[r2SCAN+rVV10] Sn9S19 (R3m), no spin: formation enthalpy = -0.44 eV per atom
[r2SCAN+rVV10] V2MoO8 (P21/m): formation enthalpy = -2.31 eV per atom
[r²SCAN] Ca2Fe3O7 (P21): formation enthalpy = -2.15 eV per atom
[r²SCAN] Mo3Ni3P2S (P-62m): formation enthalpy = -0.44 eV per atom
[r²SCAN] MgSc2WO4N2 (P1): formation enthalpy = -2.56 eV per atom
[r²SCAN] NiTh3SiO5 (P4/nmm): formation enthalpy = -3.31 eV per atom
[r2SCAN+U] FeScTaO5 (P-1): formation enthalpy = -3.02 eV per atom
[r²SCAN] Nb11O13 (P4/mmm): formation enthalpy = -2.35 eV per atom
[r2SCAN+U] Fe2GaMoO6 (R3): formation enthalpy = -1.84 eV per atom
[r2SCAN+rVV10] Co3AsP (P4/nmm): formation enthalpy = -0.23 eV per atom
[r²SCAN] SrCaSi (Pnma): formation enthalpy = -0.55 eV per atom
[r2SCAN+rVV10] BiGeNbSe6 (P-31m): formation enthalpy = -0.38 eV per atom
[B3LYP] Tb2Ti2O7 (C2/m): formation enthalpy = -3.69 eV per atom
[r²SCAN] InZr3N5 (P-1): formation enthalpy = -1.38 eV per atom
[r²SCAN] Mn3Pd (P4/mmm): formation enthalpy = -0.27 eV per atom
[r²SCAN] RbLi(NO3)2 (P21): formation enthalpy = -1.02 eV per atom